At the DFT (PBEsol) level, a neutral Bi-on-Ag antisite in Pd5Ag2Bi (space group C2/m) (32-atom cell, from the pure elements) shows an E_f of -0.44 eV.

At the r2SCAN meta-GGA level, a neutral hydrogen vacancy defect (Vac_H) (site 4 of 4) in ZnN2H4Te (space group P2_1) (32-atom supercell, referenced to the pure elements) shows an E_f of 1.70 eV.